CoCu8 [I4/mmm] by HSE -> magnetization M 0.21 μB per atom
C10H24Cu2N4O8 [P-1], at 2 GPa by TPSS (remark: not the ground state) -> magnetization M 0.00 μB per atom